First-principles data

an interstitial oxygen impurity just beneath the (10-10) face of ruthenium (10 O* per cell, areal density 14.4 nm⁻², weakest-binding one moved to its minimum-energy site in the first 2.15 Å under the surface, other O* staying adsorbed) was studied in rev-vdW-DF2 (remark: this method missed its lab check on pure metals; reference state: metastable, as a structure with a displaced host atom lies lower), where its energy relative to adsorbed O equals 0.03 eV.